monoclinic Mo₄S₃Se₅ [Pm], +1% [100] uniaxial strain, lateral dimensions fixed | PBE+D3(BJ) (remark: doubtful) | effective mass of electrons 0.58 m_e
monoclinic GeSi₃O₈ [C2], +2.4% equibiaxial strain in (001), other strain components zero | PBEsol | effective mass of electrons 0.61 m_e
SnSiO4 [Cmmm] | AM05 | effective mass of electrons 0.26 m_e
trigonal HgCd₂S₃ [P3m1], +1% (0001) biaxial strain | PBEsol | effective mass of electrons 0.05 m_e
orthorhombic In₂Sc₂YN₅ [Immm], -2% (100) biaxial strain | PBE | effective mass of electrons 0.60 m_e
tetragonal hafnium titanate [I4̄m2], applied [110]–[001] shear of +0.75% | rSCAN (remark: doubtful: the cells may differ in a second way, such as a distortion that only some of them made, so their differences needn't come from the stated change) | effective mass of electrons 1.05 m_e
orthorhombic HZO [Pmmn] | PBE | effective mass of electrons 0.95 m_e
trigonal GeBi₃SbS₇ [P3m1] | r2SCAN+rVV10 | effective mass of electrons 0.25 m_e